{"compound": "monoclinic SrCaZr2Nb4O16", "space_group": "#5", "method": "LDA", "remark": "doubtful: it includes the strain energy of another functional's geometry", "E_mix (ref. CaZrNb2O8 and SrZrNb2O8, both C2) [meV per atom]": 1.331}